[a collision-limit estimate on PBE0-D3(BJ) with Lindemann falloff] gas-phase reaction Al(dmap)(CH3)2 → Al(dmap)(CH3) + CH3, dmap: 1-dimethylamino-2-propoxide (remark: not checked against measurements): upper-limit log10 k (k in s⁻¹) at 300 °C with 100 Pa of N₂ as bath gas = -13.4
[a collision-limit estimate on CCSD(T)//PBE0-D3(BJ) with Lindemann falloff] gas-phase reaction cyclo[C(CH3)(SiCl3)CHCHCHCH] → cyclo[C(SiCl3)CHCHCHCH] + CH3 (remark: not checked against measurements): upper-limit log10 k (k in s⁻¹) at 300 °C with 100 Pa of N₂ as bath gas = -7.7
[a collision-limit estimate on ωB97M-V//PBE0-D3(BJ) with Lindemann falloff] gas-phase reaction CH3C(CH2)NC(CH3)NCCH2 → CH3C(CH2)NCCH3 + CH2CN (remark: not checked against measurements): upper-limit log10 k (k in s⁻¹) at 300 °C with 100 Pa of N₂ as bath gas = -2.3
[a collision-limit estimate on r2SCAN-D4//PBE0-D3(BJ) with Lindemann falloff] gas-phase reaction SiCl3CH2CHCH2 → CH2CHCH2 + SiCl3 (remark: not checked against measurements): upper-limit log10 k (k in s⁻¹) at 300 °C with 100 Pa of N₂ as bath gas = -6.8
[a collision-limit estimate on ωB97M(2)//PBE0-D3(BJ) with Lindemann falloff] gas-phase reaction Al(CH3)ClF → Al(CH3)Cl + F (remark: not checked against measurements): upper-limit log10 k (k in s⁻¹) at 300 °C with 100 Pa of N₂ as bath gas = -42.5
[a collision-limit estimate on ωB97M(2)//PBE0-D3(BJ) with Lindemann falloff] gas-phase reaction cyclo[CH(CH2CH3)CH2CH2CH2CH2CH2] → cyclo[CH(CH2)CH2CH2CH2CH2CH2] + CH3 (remark: not checked against measurements): upper-limit log10 k (k in s⁻¹) at 300 °C with 100 Pa of N₂ as bath gas = -15.3
[a collision-limit estimate on ωB97M-V//PBE0-D3(BJ) with Lindemann falloff] gas-phase reaction SiBrCl3 → SiCl3 + Br (remark: not checked against measurements): upper-limit log10 k (k in s⁻¹) at 300 °C with 100 Pa of N₂ as bath gas = -18.3
[a collision-limit estimate on r2SCAN-D4//PBE0-D3(BJ) with Lindemann falloff] gas-phase reaction cyclo[C(CH3)(SiI3)CHCHCHCH] → MeCp + SiI3 (remark: not checked against measurements): upper-limit log10 k (k in s⁻¹) at 300 °C with 100 Pa of N₂ as bath gas = 0.2
[a collision-limit estimate on ωB97M-V//PBE0-D3(BJ) with Lindemann falloff] the gas-phase reaction Ru(MeCp)2 → Ru(cyclo[C(CH2)CHCHCHCH])(MeCp) + H (remark: not checked against measurements): upper-limit log10 k (k in s⁻¹) at 300 °C with 100 Pa of N₂ as bath gas = -18.5
[a collision-limit estimate on CCSD(T)//PBE0-D3(BJ) with Lindemann falloff] gas-phase reaction Mo(CO)6 → Mo(CO)5 + CO (remark: not checked against measurements): upper-limit log10 k (k in s⁻¹) at 300 °C with 100 Pa of N₂ as bath gas = 4.1
[a collision-limit estimate on r2SCAN-D4//PBE0-D3(BJ) with Lindemann falloff] gas-phase reaction MoO2F → MoOF + O (remark: not checked against measurements): upper-limit log10 k (k in s⁻¹) at 300 °C with 100 Pa of N₂ as bath gas = -43.4
[a collision-limit estimate on CCSD(T)//PBE0-D3(BJ) with Lindemann falloff] gas-phase reaction Al(N(CH3)2)2(MeCp) → Al(N(CH3)2)(MeCp) + N(CH3)2 (remark: not checked against measurements): upper-limit log10 k (k in s⁻¹) at 300 °C with 100 Pa of N₂ as bath gas = -12.2
[a collision-limit estimate on CCSD(T)//PBE0-D3(BJ) with Lindemann falloff] gas-phase reaction HCHO → HCO + H (remark: not checked against measurements): upper-limit log10 k (k in s⁻¹) at 300 °C with 100 Pa of N₂ as bath gas = -22.3
[a collision-limit estimate on PBE0-D3(BJ) with Lindemann falloff] gas-phase reaction Al(CH3CH(CH2)CH3)2Cl → Al(CH3CH(CH2)CH3)(CH3CHCH2)Cl + CH3 (remark: not checked against measurements): upper-limit log10 k (k in s⁻¹) at 300 °C with 100 Pa of N₂ as bath gas = -9.0
[a collision-limit estimate on PBE0-D3(BJ) with Lindemann falloff] the gas-phase reaction AlH2(CH3O) → AlH(CH3O) + H (remark: not checked against measurements): upper-limit log10 k (k in s⁻¹) at 300 °C with 100 Pa of N₂ as bath gas = -13.6
[a collision-limit estimate on r2SCAN-D4//PBE0-D3(BJ) with Lindemann falloff] gas-phase reaction Ru(EtCp)(dmpd) → Ru(dmpd) + EtCp, dmpd: 2,4-dimethylpentadienyl (remark: not checked against measurements): upper-limit log10 k (k in s⁻¹) at 300 °C with 100 Pa of N₂ as bath gas = -22.8